crystal, symmetry, functional, incompressibility [GPa], expt.
Se, Pm-3m, CHGNet 0.3.0 (machine-learned potential), 90, "Se (hexagonal, P3121): bulk modulus = 9.1 GPa (298 K)"